Calculated properties

With DFT-HSE06, we obtain for O substituting for S in Cu2ZnSnS4 (I-42m) (1 in 16) a theoretical largest energy gap near the Fermi level of 0.982 eV and a theoretical energy gap between occupied and unoccupied states of 0.982 eV.